Computed values

1. film of Hf(0001) [P63/mmc] on Si3N4(10-10) [P63/m], coincidence cell 2: r2SCAN+rVV10 (remark: this method failed a lab check: work of separation) work per unit area to separate the interface into two free surfaces 3.86 J m⁻²
2. R-3 MgTiO3(10-14) on F-43m ZnTe(110): r2SCAN+rVV10 with HSE06 band edges valence band offset ΔE_v (positive if lower in ZnTe) -3.62 eV, conduction band offset ΔE_c (positive if lower in ZnTe) -0.392 eV
3. silver metagermanate (Ag2GeO3) (P212121): r²SCAN formation enthalpy -0.97 eV atom⁻¹
4. BiOCl/SiH van der Waals heterostructure: HSE06 with r2SCAN's spin-orbit shift calculated E_g(SiH) 2.91 eV, calculated E_g(BiOCl) 3.51 eV
5. KCl(100) [Fm-3m] on GeO2(100) [P42/mnm]: r2SCAN+rVV10 with HSE06 band edges valence band offset ΔE_v (positive if lower in GeO2) 1.83 eV, conduction band offset ΔE_c (positive if lower in GeO2) 4.68 eV
6. film of MgWO4(010) [P2/c] on BaTiF6(01-12) [R-3m], coincidence cell 2: r2SCAN+rVV10 work per unit area to separate the interface into two free surfaces 0.566 J m⁻², shortest distance across the interface 1.94 Å, interface dipole barrier 0.0874 eV
7. Al(110) [Fm-3m] on YScO3(100) [Pnma], coincidence cell 2: r2SCAN+rVV10 with HSE06 band edges (remark: this method failed a lab check: a barrier's change between two metals on one substrate) E_c − E_F at the interface 2.08 eV, E_F − E_v at the interface 4.22 eV
8. BN/BiClTe van der Waals heterostructure: r2SCAN+rVV10 interlayer binding energy 13.2 meV Å⁻², interlayer distance d 3.62 Å, interfacial dipole step ΔV -0.161 eV
9. Cd on InAlP2(110): r²SCAN interface energy 0.569 J m⁻²
10. film of TaMoN(001) [P4/nmm] on SnSe(100) [Pnma]: r2SCAN+rVV10 (remark: this method failed a lab check: work of separation) work per unit area to separate the interface into two free surfaces 1.07 J m⁻²
11. InTc–a-HfO2 interface: r2SCAN with HSE06 band edges (remark: a learned potential made the glass; doubtful) E_F − E_v at the interface 3.83 eV
12. film of CoSi2(111) [Fm-3m] on CeO2(111) [Fm-3m]: r2SCAN+rVV10 (remark: this method failed a lab check: work of separation) work per unit area to separate the interface into two free surfaces 2.83 J m⁻²
13. GaAs/In0.3125Ga0.6875As on GaAs(001): HSE06 with spin–orbit coupling conduction band offset ΔE_c (positive if lower in GaAs) -0.288 eV, valence band offset ΔE_v (positive if lower in In0.3125Ga0.6875As) -0.138 eV, calculated E_g(GaAs) 1.30 eV, calculated E_g(In0.3125Ga0.6875As) 0.878 eV
14. film of TaSb2(001) [C2/m] on Rb2Te(111) [Fm-3m]: r2SCAN+rVV10 (remark: this method failed a lab check: work of separation) work per unit area to separate the interface into two free surfaces 0.551 J m⁻²
15. KLaS2(10-11) [R-3m] on YOF(0001) [R-3m], coincidence cell 3: r2SCAN+rVV10 with HSE06 band edges valence band offset ΔE_v (positive if lower in YOF) 1.86 eV, conduction band offset ΔE_c (positive if lower in YOF) -1.35 eV
16. film of InGaSb2(100) [P-4m2] [zincblende (110)] on CdS(10-10) [P63mc]: r2SCAN+rVV10 work per unit area to separate the interface into two free surfaces 0.419 J m⁻², shortest distance across the interface 2.55 Å, interface dipole barrier -0.406 eV
17. Cc Ga2Se3(010) on F-43m SiC(110): r2SCAN+rVV10 with HSE06 band edges valence band offset ΔE_v (positive if lower in SiC) 0.112 eV, conduction band offset ΔE_c (positive if lower in SiC) -0.0561 eV
18. KLuS2(10-14) [R-3m] on KZnF3(110) [Pm-3m]: r2SCAN+rVV10 with HSE06 band edges valence band offset ΔE_v (positive if lower in KZnF3) 4.06 eV, conduction band offset ΔE_c (positive if lower in KZnF3) 0.968 eV
19. Ni(111) [Fm-3m] on B(10-11) [R-3m]: r2SCAN+rVV10 with HSE06 band edges (remark: this method failed a lab check: a barrier's change between two metals on one substrate) E_c − E_F at the interface 1.69 eV, E_F − E_v at the interface 0.361 eV
20. film of TlBiTe2(10-14) [R-3m] on BN(110) [F-43m]: r2SCAN+rVV10 work per unit area to separate the interface into two free surfaces 0.346 J m⁻², shortest distance across the interface 3.23 Å, interface dipole barrier 0.0949 eV
21. MgBr2/SbI3 van der Waals heterostructure: r2SCAN+rVV10 interlayer binding energy 8.70 meV Å⁻², interlayer distance d 3.72 Å, interfacial dipole step ΔV -0.0332 eV
22. Zr3IrN (Cmcm): r²SCAN calculated VBM–CBM gap 0.00 eV
23. Y5Pb3 (P63/mcm): r²SCAN W_ad on α-Al2O3(0001) (r2SCAN) 1.66 J m⁻²
24. Sr0.5Pb0.5SnO3/SrSnO3 on Ba0.5Ca0.5HfO3(001): a dielectric-dependent hybrid with spin–orbit coupling valence band offset ΔE_v (positive if lower in SrSnO3) 1.03 eV, calculated E_g(Sr0.5Pb0.5SnO3) 3.24 eV, calculated E_g(SrSnO3) 4.13 eV